First-principles data

Formula; Case; Method; Remark; Transition-state energy referenced to the reactants at infinite separation [eV]; Activation barrier from the adsorbed state [eV]
amorphous SiO2 with 4.1 OH per nm²; "reaction O-[C3H9Si]* + MoCp2H2 → O-MoH(C5H5)2* + [C3H9Si]H (MoCp2H2 = bis(cyclopentadienyl)dihydridomolybdenum) at a full inhibitor layer of (dimethylamino)trimethylsilane (bound by SiMe3(NMe2) + H* → SiC3H9* + C2H7N; 2.8 per nm²), less one molecule per cell,, 1.45 nm² cell"; r2SCAN+rVV10; "not checked against measurements; from a constrained structure, not a true saddle; one patch of a glass that a learned potential made; the slab has a lower form"; 2.53; 3.23